LDA run on NaSrP (F-43m, #216) (remark: doubtful) finished: hole effective mass mh* harmonically averaged over directions = 1.200 mₑ
HISS run on Ra2ZnSO6 (Fm-3m, #225) (remark: doubtful) finished: calculated band gap = 2.3 eV